Computed values

Q: What does r2SCAN and r2SCAN+rVV10 give for Ba3As4 (space group Fdd2)?
A: The total (electronic + ionic) dielectric constant is 16.2.

Task: estimate the r2SCAN result for Y6CrSi2S14 (space group P1).
Answer: average volume per atom 20.7 Å³/atom

Q: What does r2SCAN+rVV10 give for ZrP2S7 (space group Fddd, No. 70) (600 K)?
A: The median mean free path of heat carriers is 22 nm, the median speed of heat-carrying phonons is 2.1 km/s and the thermal-conductivity-weighted median phonon lifetime is 8.4 ps.

Q: What does r2SCAN+U give for Ag2Mn(BO3)2 (space group R-3, No. 148) (300 K)?
A: The median mean free path of heat carriers is 9.5 nm, the median speed of heat-carrying phonons is 2.8 km/s and the thermal-conductivity-weighted median phonon lifetime is 4.4 ps.

Q: What does r2SCAN give for YScO2Se (space group P2_1/m, No. 11)?
A: The strongest IR peak position is 382 cm^-1, the intensity of the strongest IR band is 1444 km/mol, the total infrared absorption intensity is 4466 km/mol and the ωLO,max is 619 cm^-1.

Task: estimate the r2SCAN+rVV10 result for Tl2B2Se7 (space group C2/c, No. 15).
Answer: vibrational free energy at 50 K 37 meV per atom, vibrational free energy at 100 K 30 meV per atom, vibrational free energy at 200 K 5 meV per atom, vibrational free energy at 298 K -30 meV per atom, vibrational free energy at 600 K -178 meV per atom and vibrational free energy at 1000 K -432 meV per atom

Q: What does r2SCAN and HSE06 give for CuPtF6 (space group P-1, No. 2)?
A: The ωLO,max is 654 cm^-1.

Task: estimate the HSE06 result for ScNbIr2Sb2 (space group Pmn21).
Answer: high-frequency dielectric constant 14.6, refraction index 3.82, optical anisotropy Δn 0.007, sub-bandgap reflectance 0.343 and high-frequency polarizability α∞ 23.9 Å³ per formula unit